Simulation summary

Formula, Case, Theory, Remark, "Q − Q_self for the vacancy hop, with Ti as the self-diffusing atom (barrier difference less binding) [eV]"
Pd_Ti in a-Ru50Ti50, "mean across local environments, one per site", r2SCAN, this method missed its lab check; a learned potential made the glass; only 1 site gave a value; sites were chosen for an easy hop of the host's atom, -0.14
Ga_Ti in a-Ru50Ti50, "mean across local environments, one per site", PBEsol on r²SCAN geometries, the same calculation in r2SCAN missed its lab check; a learned potential made the glass; only 1 site gave a value; sites were chosen for an easy hop of the host's atom, -0.10
Ge_Ti in a-TiSi, "mean across local environments, one per site", RPBE on r²SCAN geometries, not checked against measurements; a learned potential made the glass; some hops differ from the host atom's; only 2 sites gave a value; sites were chosen for an easy hop of the host's atom, -0.08
Pd_Ti in a-TiSi, "mean across local environments, one per site", RPBE on r²SCAN geometries, not checked against measurements; a learned potential made the glass; some hops differ from the host atom's; other atoms move most in some hops; sites were chosen for an easy hop of the host's atom, -0.52